r2SCAN+rVV10 gives the band of the Ge-O stretch of O bonded to Ge and Hf (mixed with the Hf-O stretch of O bonded to Ge and Hf; one mode per cell) at the reacting site after the step O-H* + HfCl4 → O-HfCl3* + HCl on OH/H-terminated Ge(100)-(2×1) (one of each per dimer, all OH on the same side of the dimer row) (1.3 nm² surface cell) (remark: the product may have lower forms) a portion of the band attributable to the stated motion of 57 %.